According to rVV10, a 2D sheet of GaTaOCl4 (C2) (3 layers) has an ionization energy of 7.25 eV.
According to GGA-PBEsol, a (100)-oriented surface of Fe-Ni compound Fe2Ni5 (C2/m) (15.0 Å film) has a work function of 4.90 eV.